First-principles data

At the r2SCAN+rVV10 level, Ca2LiGa3Al4 (P-4m2) (at the lattice parameters of Ca2CuGa3Al4) shows a density of electronic states g(E) within roughly 0.2 eV on either side of the Fermi level of 0.213 states/eV per atom.
At the r2SCAN+SOC level, Lu3In5 (Cmmm) (on the lattice of Sc3In5) shows a density of electronic states g(E) within roughly 0.2 eV on either side of the Fermi level of 0.411 states/eV per atom.
According to PBEsol, Pd3NiAu2 (P4/mmm) has a density of electronic states g(E) within roughly 0.2 eV on either side of the Fermi level of 0.919 states/eV per atom, a DOS spin polarization near EF of -53.02 %, a polycrystalline shear modulus in the Voigt-Reuss-Hill approximation of 54.04 GPa, an E_Hill of 148.4 GPa, a single-crystal elastic constant C12 of 142.5 GPa and a single-crystal elastic constant C13 of 179.0 GPa.
According to HSE06, Pd3Sn (Fm-3m) (at the lattice parameters of Ni3Sn) has a density of electronic states g(E) within roughly 0.2 eV on either side of the Fermi level of 0.250 states/eV per atom and a mean magnitude of the group velocity on the Fermi surface of 13.14 10⁵ m/s.
According to r2SCAN+SOC, Hf2ZrCrN4 (Pmmm) has a density of electronic states g(E) within roughly 0.2 eV on either side of the Fermi level of 0.305 states/eV per atom, a largest single-site spin moment (m_max) of 2.986 μ_B and a largest orbital moment magnitude on any atom of 0.014 μ_B.
According to PBEsol, IrRu6 (R-3m) has a density of electronic states g(E) within roughly 0.2 eV on either side of the Fermi level of 1.013 states/eV per atom.
According to LAK, Hf4Al3 (P6/mmm) (+4.5% biaxial strain in the (0001) plane) has a density of electronic states g(E) within roughly 0.2 eV on either side of the Fermi level of 0.355 states/eV per atom, an energy relative to the unstrained structure of 65.50 meV per atom and an average in-plane stress (tensile positive) of 10.96 GPa.
According to MS1, Mo3Ag4Cu (P2/m) has a density of electronic states g(E) within roughly 0.2 eV on either side of the Fermi level of 0.747 states/eV per atom.
At the vdW-DF-C09 level, Ir3Ni2Cu (P4mm) shows a density of electronic states g(E) within roughly 0.2 eV on either side of the Fermi level of 1.444 states/eV per atom.
According to PBEsol, TiP-type HfAs has a density of electronic states g(E) within roughly 0.2 eV on either side of the Fermi level of 0.270 states/eV per atom.
According to HSE06, LuMn2Sn2 (I4/mmm) (biaxially strained by -4.5% in the (100) plane) (remark: not the ground state) has a density of electronic states g(E) within roughly 0.2 eV on either side of the Fermi level of 0.526 states/eV per atom, a largest single-site spin moment (m_max) of 4.292 μ_B, an energy relative to the unstrained structure of 30.87 meV per atom and an average in-plane stress (tensile positive) of -4.984 GPa.
At the HSE06 level, PdPt2SbTe (P21/m) (on the lattice of PdPt2AsTe) (remark: doubtful: the cells may differ in a second way, such as a distortion that only some of them made, so their differences needn't come from the stated change) shows a density of electronic states g(E) within roughly 0.2 eV on either side of the Fermi level of 0.267 states/eV per atom.
According to AM05, W2Si3Ge (Amm2) (+2.4% uniaxial strain along [100]) has a density of electronic states g(E) within roughly 0.2 eV on either side of the Fermi level of 0.102 states/eV per atom, an energy relative to the unstrained structure of 10.82 meV per atom and a σ_uniaxial (tensile > 0) of 10.36 GPa.
At the PBEsol level, FeCo2InN (P4/mmm) shows a density of electronic states g(E) within roughly 0.2 eV on either side of the Fermi level of 1.039 states/eV per atom, a DOS spin polarization near EF of -37.34 %, a polycrystalline shear modulus in the Voigt-Reuss-Hill approximation of 95.29 GPa, an E_Hill of 246.8 GPa, a single-crystal elastic constant C11 of 349.8 GPa and a single-crystal elastic constant C12 of 139.2 GPa.
At the PBEsol level, SnTl2GeP4 (Fmm2) shows a density of electronic states g(E) within roughly 0.2 eV on either side of the Fermi level of 0.197 states/eV per atom.
At the WC level, Y3Rh2AuIn3 (P-62m) shows a density of electronic states g(E) within roughly 0.2 eV on either side of the Fermi level of 0.647 states/eV per atom.